First-principles data

H4CoO2Cl2 in C2/m by DFT-HSE06 → theoretical widest gap near the Fermi level 4.461 eV, theoretical gap between filled and empty levels 4.461 eV, largest spin moment on one atom 2.707 μB; vs expt.: ordered moment 3.3 μB (for Co)
ordered Ge₀.₃Si₀.₇ in C2, neutral v_Ge (site 2 of 2), Ge-rich environment, 40 atoms per supercell by DFT-PBE → formation energy 3.54 eV
TaSiC2 in P3m1 by AM05 → density of states within about 0.4 eV of the Fermi level 0.335 states/eV per atom
AgAlTe₂ in I-42d by WC → bulk modulus 53 GPa
ordered CdS₀.₈₇₅Se₀.₁₂₅ in Cmmm, neutral v_Cd (site 4 of 4), pure-element reservoirs, 32-atom supercell by DFT (LDA) (remark: doubtful: it includes the strain energy of another functional's geometry) → formation energy 2.62 eV
Ni2PAs in C2/m, (010) surface, 3.5 Å film by DFT-PBEsol → mean distance to the nearest neighbour 2.190 Å, distance between the film's outermost nuclei 2.356 Å, shortest distance between two atoms 2.152 Å
AlCu in R-3m, neutral Al vacancy, 32-atom cell by DFT-PBE → mean outward shift of the defect site's first shell of neighbours -0.017 Å, largest shift of a host atom 0.057 Å
CuIn₂ in C2/m, (0 1 0) surface plane, 8.6 Å thick film by DFT-PBEsol → surface energy 0.63 J/m²
CaAgAs in P31m, neutral v_As (next to 6 Ag and 3 Ca), pure-element reservoirs, 27-atom supercell by DFT-PBE → formation energy 2.10 eV
Hf₃Sb in P6₃/mmc, Pb_Sb, site fraction 1/6 by DFT (LDA) (remark: doubtful: it includes the strain energy of another functional's geometry) → substitution energy 0.87 eV
B5N3As2 in R3m, neutral B-on-As antisite (site 2 of 2), 40-atom cell, from the pure elements by DFT-PBEsol → formation energy -2.66 eV
CdZn₂SeTe₂ in P3m1, (11-20) surface plane, 4.3 Å thick film by PET-MAD-S 1.6 (machine-learned potential) → surface energy 0.23 J/m²
ordered SrSe₀.₇₅S₀.₂₅ in Pm-3m by DFT (LDA) → electron effective mass 0.36 electron masses
PdNi₄ in R-3m, (10-11) surface plane, 6.6 Å thick film by DFT-PBEsol → magnetic moment 0.62 μB per atom
Sr₃ZrHfSnO₉ in Amm2 by PW91 → electron effective mass 0.47 electron masses
CuMnSb in I-4m2, neutral v_Sb, pure-element reservoirs, 24-atom supercell by DFT-PBEsol → formation energy 2.92 eV
In4Se3S in C2/m, sheet, 2 layers by PBE+D3(BJ) → ionization energy 5.80 eV
orthorhombic LaTaO₄, N_O (site 1 of 4), 12.5% N substitution by DFT-PBE → theoretical widest gap near the Fermi level 2.179 eV, theoretical gap between filled and empty levels 0.363 eV
AlCl₃ in C2/m, free-standing 2D crystal, 1 monolayer by PBE+D3(BJ) → mean distance to the nearest neighbour 2.332 Å, height between the outermost atoms 2.671 Å, lattice constant a 5.943 Å
PbSn₃O₄ in P4mm, free-standing 2D crystal, 3L by HSE06@PBE (remark: doubtful) → ionization energy 3.66 eV
HfSSe in P3m1, free-standing 2D crystal, 1 monolayer by PET-OMAD-S+D3(BJ) (machine-learned potential) → cleavage energy 0.67 J/m²
MoRe in R-3m, (10-10) surface, 5.6 Å film by PET-OMat-S (machine-learned potential) → surface energy 2.76 J/m²
ordered ZnS₀.₅Te₀.₅ in P3m1, (11-20) surface plane, 4.0 Å thick film by HSE03 → theoretical band gap 3.69 eV; vs expt.: bulk ZnS0.5Te0.5 (alloy): band gap 2.36 eV
ordered Ge₀.₂₅Si₀.₇₅ in R3m, (11-20) surface plane, H-passivated thin film, t = 11.6 Å by HSE06@PBE → theoretical band gap 1.55 eV
Sr₂ScVO₆ in I4/m by PW91 → volume 12.5 Å³ per atom
orthorhombic MgSiN₂ in Pna2₁ by SevenNet-l3i5+D3(BJ) (machine-learned potential) → volume 10.6 Å³ per atom
GaP in C2/m, neutral Pᵢ, Ga-rich chemical potentials, 36 atoms per supercell, biaxial ε_∥ = -1% in (11-20) by DFT (LDA) (remark: doubtful: it includes the strain energy of another functional's geometry) → formation energy 3.40 eV
Ti3TaAl8 in Cm by DFT-PBEsol → density of states within about 0.4 eV of the Fermi level 0.445 states/eV per atom
TiCr₂Si₆ in C222 by DFT-PBE → density of states within about 0.2 eV of the Fermi level 0.573 states/eV per atom
B2 MgAg, (1 1 0) surface plane, 9.3 Å thick film by EAM (force field) → surface energy 0.53 J/m²
hexagonal-diamond Ge, neutral v_Ge, pure-element reservoirs, 36-atom supercell by DFT-PBEsol → formation energy 2.10 eV; vs expt.: Ge (Fd-3m): vacancy formation energy 2 eV (quenching)
In₂Te₅ in Cmc2₁, free-standing 2D crystal, 2L by PBE+D3(BJ) → mean distance to the nearest neighbour 2.829 Å, height between the outermost atoms 10.90 Å, mean spacing of the layers 6.690 Å